Simulation summary

cubic gallium(III) phosphide, complex of a Si-on-Ga substitution and a H interstitial defect, in the q = 0 charge state
functional: r²SCAN
remark: such values missed their lab check, which had only other elements; one k-point can split like atoms by about 0.3 eV
P 2p binding-energy shift from the defect-free crystal in the initial-state approximation (average of 3 atoms 2.3 Å from the defect center): 0.15 eV
Ga 2p binding-energy shift from the defect-free crystal in the initial-state approximation (average of 3 atoms 2.9 Å from the defect center): -0.01 eV
ΔEB(P 2p) w.r.t. perfect bulk (initial-state approx., 1 atom, 3.4 Å from defect center): -0.08 eV
P 2p binding-energy shift from the defect-free crystal in the initial-state approximation (average of 3 atoms 3.5 Å from the defect center): -0.01 eV
Ga 2p binding-energy shift from the defect-free crystal in the initial-state approximation (average of 4 atoms 4.1 Å from the defect center): 0.04 eV
P 2p binding-energy shift from the defect-free crystal in the initial-state approximation (average of 3 atoms 5.2 Å from the defect center): -0.04 eV